free pair of neutral aluminum and selenium atoms, most stable electronic state found, E = 0 for the dissociated atoms
functional: scalar-relativistic Hartree-Fock
remark: not checked against measurements
interaction energy ΔE_int at 2 Å: -1.908 eV

free pair of neutral fluorine and arsenic atoms, most stable electronic state found, E = 0 for the dissociated atoms
functional: scalar-relativistic PBE0
remark: not checked against measurements
interaction energy ΔE_int at 0.15 Å: 9931.4 eV
interaction energy ΔE_int at 0.2 Å: 5699.9 eV
interaction energy ΔE_int at 0.25 Å: 3654.4 eV
interaction energy ΔE_int at 0.3 Å: 2418.1 eV
interaction energy ΔE_int at 0.35 Å: 1635.6 eV
interaction energy ΔE_int at 0.4 Å: 1139.6 eV

free pair of neutral lithium and silicon atoms, most stable electronic state found, E = 0 for the dissociated atoms
functional: scalar-relativistic CCSD(T)
remark: not checked against measurements
interaction energy ΔE_int at 0.05 Å: 8691.9 eV
interaction energy ΔE_int at 0.07 Å: 5573.8 eV
interaction energy ΔE_int at 0.1 Å: 3339.7 eV
interaction energy ΔE_int at 0.125 Å: 2353.5 eV
interaction energy ΔE_int at 0.15 Å: 1735.8 eV
interaction energy ΔE_int at 0.2 Å: 1044.5 eV

free pair of neutral calcium and yttrium atoms, most stable electronic state found, E = 0 for the dissociated atoms
functional: scalar-relativistic MP2
remark: not checked against measurements
interaction energy ΔE_int at 1.5 Å: 21.64 eV
interaction energy ΔE_int at 1.6 Å: 15.37 eV
interaction energy ΔE_int at 1.8 Å: 8.179 eV
interaction energy ΔE_int at 2 Å: 4.474 eV
interaction energy ΔE_int at 2.6 Å: 0.936 eV
interaction energy ΔE_int at 2.8 Å: 0.464 eV

free pair of neutral potassium and lutetium atoms, most stable electronic state found, E = 0 for the dissociated atoms
functional: scalar-relativistic Hartree-Fock
remark: not checked against measurements
interaction energy ΔE_int at 1.3 Å: 50.03 eV
interaction energy ΔE_int at 1.4 Å: 36.11 eV
interaction energy ΔE_int at 1.5 Å: 26.38 eV
interaction energy ΔE_int at 1.6 Å: 19.47 eV
interaction energy ΔE_int at 1.8 Å: 10.84 eV
interaction energy ΔE_int at 2 Å: 6.324 eV

free pair of neutral helium and manganese atoms, most stable electronic state found, E = 0 for the dissociated atoms
functional: scalar-relativistic PBE0
remark: not checked against measurements
interaction energy ΔE_int at 0.25 Å: 749.6 eV
interaction energy ΔE_int at 0.3 Å: 493.6 eV
interaction energy ΔE_int at 0.35 Å: 335.3 eV
interaction energy ΔE_int at 0.4 Å: 234.6 eV
interaction energy ΔE_int at 0.45 Å: 168.9 eV
interaction energy ΔE_int at 0.5 Å: 124.8 eV

an isolated pair of neutral Cl and As atoms, lowest electronic state found, relative to the separate atoms
functional: scalar-relativistic CCSD(T)
remark: not checked against measurements
interaction energy ΔE_int at 1.5 Å: 7.634 eV
interaction energy ΔE_int at 1.6 Å: 3.255 eV
interaction energy ΔE_int at 1.8 Å: -1.201 eV
interaction energy ΔE_int at 2 Å: -2.701 eV

free pair of neutral fluorine and zirconium atoms, most stable electronic state found, E = 0 for the dissociated atoms
functional: scalar-relativistic Hartree-Fock
remark: not checked against measurements
interaction energy ΔE_int at 1.6 Å: -2.773 eV

free pair of neutral beryllium and cobalt atoms, most stable electronic state found, E = 0 for the dissociated atoms
functional: scalar-relativistic MP2
remark: not checked against measurements; less sure, as one determinant describes the pair poorly
interaction energy ΔE_int at 1.3 Å: 4.777 eV
interaction energy ΔE_int at 1.4 Å: 2.706 eV

free pair of neutral fluorine and iridium atoms, most stable electronic state found, E = 0 for the dissociated atoms
functional: scalar-relativistic r2SCAN
remark: not checked against measurements; lacks spin-orbit coupling, which matters here
interaction energy ΔE_int at 1.4 Å: 1.862 eV
interaction energy ΔE_int at 1.5 Å: -1.399 eV
interaction energy ΔE_int at 1.6 Å: -3.067 eV

free pair of neutral sulfur and krypton atoms, most stable electronic state found, E = 0 for the dissociated atoms
functional: scalar-relativistic CCSD(T)
remark: not checked against measurements
interaction energy ΔE_int at 1.5 Å: 14.16 eV
interaction energy ΔE_int at 1.6 Å: 9.204 eV
interaction energy ΔE_int at 1.8 Å: 4.008 eV
interaction energy ΔE_int at 2 Å: 1.981 eV
interaction energy ΔE_int at 2.2 Å: 1.282 eV
interaction energy ΔE_int at 2.4 Å: 1.116 eV

free pair of neutral iodine and platinum atoms, most stable electronic state found, E = 0 for the dissociated atoms
functional: scalar-relativistic CCSD(T)
remark: not checked against measurements; less sure, as one determinant describes the pair poorly
interaction energy ΔE_int at 0.6 Å: 2489.8 eV

free pair of neutral helium and rhenium atoms, most stable electronic state found, E = 0 for the dissociated atoms
functional: scalar-relativistic LDA
remark: not checked against measurements
interaction energy ΔE_int at 0.35 Å: 679.9 eV
interaction energy ΔE_int at 0.4 Å: 480.3 eV
interaction energy ΔE_int at 0.45 Å: 346.1 eV
interaction energy ΔE_int at 0.5 Å: 253.1 eV

free pair of neutral niobium and ruthenium atoms, most stable electronic state found, E = 0 for the dissociated atoms
functional: scalar-relativistic r2SCAN
remark: not checked against measurements
interaction energy ΔE_int at 1.3 Å: 33.45 eV
interaction energy ΔE_int at 1.4 Å: 17.04 eV
interaction energy ΔE_int at 1.5 Å: 7.080 eV
interaction energy ΔE_int at 1.6 Å: 1.162 eV
interaction energy ΔE_int at 1.8 Å: -3.813 eV
interaction energy ΔE_int at 2 Å: -4.566 eV

an isolated pair of neutral Sc and Co atoms, lowest electronic state found, relative to the separate atoms
functional: scalar-relativistic PBE0
remark: not checked against measurements
interaction energy ΔE_int at 0.5 Å: 1045.5 eV
interaction energy ΔE_int at 0.6 Å: 534.8 eV
interaction energy ΔE_int at 0.7 Å: 283.6 eV
interaction energy ΔE_int at 0.8 Å: 158.2 eV
interaction energy ΔE_int at 0.9 Å: 91.58 eV
interaction energy ΔE_int at 1 Å: 53.25 eV

free pair of neutral calcium and lanthanum atoms, most stable electronic state found, E = 0 for the dissociated atoms
functional: scalar-relativistic MP2
remark: not checked against measurements
interaction energy ΔE_int at 0.4 Å: 3478.3 eV
interaction energy ΔE_int at 0.45 Å: 2540.2 eV
interaction energy ΔE_int at 0.5 Å: 1881.9 eV
interaction energy ΔE_int at 0.6 Å: 1047.5 eV
interaction energy ΔE_int at 0.7 Å: 624.9 eV
interaction energy ΔE_int at 0.8 Å: 399.0 eV

free pair of neutral molybdenum and xenon atoms, most stable electronic state found, E = 0 for the dissociated atoms
functional: scalar-relativistic MP2
remark: not checked against measurements
interaction energy ΔE_int at 2.6 Å: 0.690 eV
interaction energy ΔE_int at 2.8 Å: 0.310 eV
interaction energy ΔE_int at 3 Å: 0.128 eV
interaction energy ΔE_int at 3.25 Å: 0.023 eV
interaction energy ΔE_int at 3.5 Å: -0.021 eV

free pair of neutral sulfur and gallium atoms, most stable electronic state found, E = 0 for the dissociated atoms
functional: scalar-relativistic LDA
remark: not checked against measurements
interaction energy ΔE_int at 0.5 Å: 964.7 eV
interaction energy ΔE_int at 0.6 Å: 534.6 eV
interaction energy ΔE_int at 0.7 Å: 298.2 eV
interaction energy ΔE_int at 0.8 Å: 175.0 eV
interaction energy ΔE_int at 0.9 Å: 107.9 eV
interaction energy ΔE_int at 1 Å: 68.51 eV

free pair of neutral silicon and indium atoms, most stable electronic state found, E = 0 for the dissociated atoms
functional: scalar-relativistic CCSD(T)
remark: not checked against measurements
interaction energy ΔE_int at 0.7 Å: 461.6 eV
interaction energy ΔE_int at 0.8 Å: 285.1 eV
interaction energy ΔE_int at 0.9 Å: 174.7 eV
interaction energy ΔE_int at 1 Å: 109.0 eV
interaction energy ΔE_int at 1.1 Å: 69.86 eV
interaction energy ΔE_int at 1.2 Å: 45.84 eV

free pair of neutral aluminum and calcium atoms, most stable electronic state found, E = 0 for the dissociated atoms
functional: scalar-relativistic ωB97M-V
remark: not checked against measurements
interaction energy ΔE_int at 1.6 Å: 9.419 eV
interaction energy ΔE_int at 1.8 Å: 5.445 eV
interaction energy ΔE_int at 2 Å: 2.992 eV
interaction energy ΔE_int at 2.2 Å: 1.523 eV
interaction energy ΔE_int at 2.4 Å: 0.721 eV
interaction energy ΔE_int at 2.6 Å: 0.229 eV

free pair of neutral potassium and technetium atoms, most stable electronic state found, E = 0 for the dissociated atoms
functional: scalar-relativistic ωB97M-V
remark: not checked against measurements
interaction energy ΔE_int at 1.2 Å: 50.95 eV
interaction energy ΔE_int at 1.3 Å: 34.10 eV
interaction energy ΔE_int at 1.4 Å: 22.62 eV
interaction energy ΔE_int at 1.5 Å: 14.70 eV
interaction energy ΔE_int at 1.6 Å: 9.424 eV
interaction energy ΔE_int at 1.8 Å: 3.877 eV

free pair of neutral strontium and antimony atoms, most stable electronic state found, E = 0 for the dissociated atoms
functional: scalar-relativistic ωB97M-V
remark: not checked against measurements
interaction energy ΔE_int at 1.3 Å: 78.44 eV
interaction energy ΔE_int at 1.4 Å: 54.40 eV
interaction energy ΔE_int at 1.5 Å: 37.76 eV
interaction energy ΔE_int at 1.6 Å: 26.28 eV
interaction energy ΔE_int at 1.8 Å: 12.81 eV
interaction energy ΔE_int at 2 Å: 6.061 eV

free pair of neutral cobalt and tantalum atoms, most stable electronic state found, E = 0 for the dissociated atoms
functional: scalar-relativistic ωB97M-V
remark: not checked against measurements
interaction energy ΔE_int at 0.7 Å: 689.7 eV
interaction energy ΔE_int at 0.8 Å: 380.2 eV
interaction energy ΔE_int at 0.9 Å: 216.4 eV

free pair of neutral lutetium and bismuth atoms, most stable electronic state found, E = 0 for the dissociated atoms
functional: scalar-relativistic LDA
remark: not checked against measurements; lacks spin-orbit coupling, which matters here
interaction energy ΔE_int at 1.2 Å: 141.7 eV
interaction energy ΔE_int at 1.3 Å: 93.85 eV
interaction energy ΔE_int at 1.4 Å: 61.98 eV
interaction energy ΔE_int at 1.5 Å: 40.70 eV
interaction energy ΔE_int at 1.6 Å: 26.45 eV
interaction energy ΔE_int at 1.8 Å: 10.22 eV